Compound & Symmetry & Case & expt. & Method & Remark & Result \\
\hline
HfZr2O6 & P-3m1 & - & - & DFT (PBE) & - & electron effective mass m* 0.94 mₑ \\
monoclinic CdHg4Mg3O8 & Pm & - & - & MACE-MPA-0 (machine-learned potential) & - & VRH shear modulus G 20.18 GPa; isotropic Young's modulus in the Voigt–Reuss–Hill (VRH) scheme 54.88 GPa \\
Ge3Si7 & Imm2 & -1.5% biaxial strain in the (001) plane & - & Tersoff (force field) & - & strain-induced change in total energy 4.371 meV atom⁻¹; average in-plane normal stress (+ tensile, − compressive) -2.272 GPa \\
orthorhombic AlO4Ta & Cmc2_1 & applied [001]–[010] shear of +2.25% & - & r2SCAN meta-GGA & - & computed direct gap E_g,dir 3.847 eV \\
Ti2NbVN4 & Pmmm & -3% biaxial strain in the (001) plane & - & PET-OMAD-S (machine-learned potential) & - & strain-induced change in total energy 27.48 meV atom⁻¹; average in-plane normal stress (+ tensile, − compressive) -16.00 GPa \\
orthorhombic BaCaO6Ti2 & Imm2 & same cell size and shape as BaSrTi2O6 & - & RPBE & - & computed direct gap E_g,dir 2.361 eV \\
orthorhombic O2V & Pmc2_1 & (001) biaxial strain, ε = +1.5% & - & DFT (PBE) & not the ground state & density of electronic states g(E) within roughly 0.4 eV on either side of the Fermi level 0.635 states/eV per atom; maximum local spin moment 0.684 μ_B; strain-induced change in total energy 4.219 meV atom⁻¹; average in-plane normal stress (+ tensile, − compressive) 4.601 GPa \\
orthorhombic O8Ti3V & Immm & - & - & CHGNet 0.3.0 (machine-learned potential) & - & average volume per atom 10.6 Å3/atom \\
hexagonal CsO2Y & P6_3/mmc & - & - & DFT (PBEsol) & - & electron effective mass m* 0.45 mₑ \\
rhombohedral S2Ta & R-3m & - & a = 3.335, c = 35.85 Å (6R); S2Ta (hexagonal, P63/mmc): density = 6.86 g/cm³ & PBE+D3(BJ) & - & cell parameter a 3.328 Å; cell length c 35.20 Å; ρ_calc 7.229 g/cm³; average nearest-neighbor distance 2.466 Å; shortest center-to-vertex distance in the Ta coordination polyhedron 2.465 Å; first-shell Ta bond distance (max.) 2.467 Å \\
tetragonal CuO & P4/nmm & - & - & DFT-LDA & - & density of electronic states g(E) within roughly 0.2 eV on either side of the Fermi level 0.487 states/eV per atom; mean Fermi speed 4.827 10⁵ m/s; total-energy difference E − E_I4/mmm 96.28 meV atom⁻¹ \\
monoclinic GeO8Ti3 & Cm & - & - & HSEsol & - & computed E_g 3.95 eV \\
rhombohedral AlP2Sb & R3m & - & - & PBE+SOC & doubtful & density of electronic states g(E) within roughly 0.2 eV on either side of the Fermi level 0.088 states/eV per atom \\
monoclinic Al7Ni & C2/m & - & - & MACE-MPA-0 (machine-learned potential) & - & minimum optical phonon frequency ω_min at the Γ point (imaginary modes negative) 61.76 cm⁻¹ \\
tetragonal Fe6GaSn & P4/mmm & applied [100]–[001] shear of +1.5% & - & DFT (PBEsol) & - & density of electronic states g(E) within roughly 0.2 eV on either side of the Fermi level 0.535 states/eV per atom; spin polarisation near the Fermi level -66.78 %; maximum local spin moment 2.320 μ_B; strain-induced change in total energy 1.095 meV atom⁻¹; τ 1.885 GPa \\
BaSrHfTiO6 & Pmm2 & -3% biaxial strain in the (001) plane & - & DFT-LDA & - & strain-induced change in total energy 30.15 meV atom⁻¹; average in-plane normal stress (+ tensile, − compressive) -12.24 GPa \\